Simulation summary

We ran Meep, on r2SCAN on WNiB (Pnma, No. 62) (gap: HSE06, wavelength: 365, period: 100, width: 30, height: 180) and found that its extinction ratio of the wire grid at 365 nm is 45.5 dB and its WGP transmission T (λ = 365 nm) is 60 %.